Calculated properties

With HSE, we obtain for Li2TeF6 (P-31m) (33% unlike-species pairs, P-31m ordering) an energy relative to the P-31m ordering with 67% unlike pairs of 511.2 meV atom⁻¹.
Calculations on Pt2PdSe6 (P-31m) (33% unlike-species pairs, P-31m ordering) with LDA (remark: doubtful: it includes the strain energy of another functional's geometry) yield an energy relative to the P-31m ordering with 67% unlike pairs of 5.664 meV atom⁻¹.
Calculations on Mn2GeBr6 (P-31m) (P-31m order with 33% unlike pairs) with MACE-MPA-0 (machine-learned potential) (remark: doubtful: it includes the strain energy of another functional's geometry) yield an energy relative to the P-31m ordering with 67% unlike pairs of 2.007 meV atom⁻¹.
With LDA, we obtain for HfTi2Te6 (P-31c) (remark: doubtful: it includes the strain energy of another functional's geometry) an energy relative to the P-31m ordering with 67% unlike pairs of -0.355 meV atom⁻¹.
With PBEsol+U, we obtain for TiSn2O6 (P-31m) (33% unlike-species pairs, P-31m ordering) (remark: doubtful: it includes the strain energy of another functional's geometry) an energy relative to the P-31m ordering with 67% unlike pairs of -40.70 meV atom⁻¹.
With PET-OMat-S (machine-learned potential), we obtain for Hf2NbTe6 (P-31c) (remark: doubtful: it includes the strain energy of another functional's geometry) an energy relative to the P-31m ordering with 67% unlike pairs of -0.406 meV atom⁻¹.
Calculations on Li2WF6 (P312) with GGA-PBEsol yield an energy relative to the P-31m ordering with 67% unlike pairs of 35.57 meV atom⁻¹.
With LDA, we obtain for Zr2TiS6 (P-31c) (remark: doubtful: it includes the strain energy of another functional's geometry) an energy relative to the P-31m ordering with 67% unlike pairs of -0.066 meV atom⁻¹.